Simulation summary

compound; symmetry; functional; net spin moment [μ_B/atom]
HfV2O7; Pmmn; r²SCAN+U; 0.00
MoCuCs₃SeS₄; P2₁/m, #11; r²SCAN+rVV10; 0.00
W2AlB2; I-4m2; r2SCAN; 0.00
Zr₉In₆N₁₃; P3̄m1, #164; r2SCAN; 0.00
SrK₂B₃CN₂; C2, #5; r²SCAN+rVV10; 0.00
cadmium germanium nitride; I4̄2d, #122; HSEsol; 0.00
AgInSeS; C2; r²SCAN+rVV10; 0.00
Sr4Bi6Se13; P21/m; r²SCAN+rVV10; 0.00
In₂₆AgAs₂₆I; R3m, #160; PBEsol; 0.00
SrNaAs; P6̄2m, #189; r2SCAN; 0.00
Zn₃HgSi₄As₈; P222₁, #17; r2SCAN; 0.00
CdAg₂GeS₄; Pna2₁, #33; r²SCANh; 0.00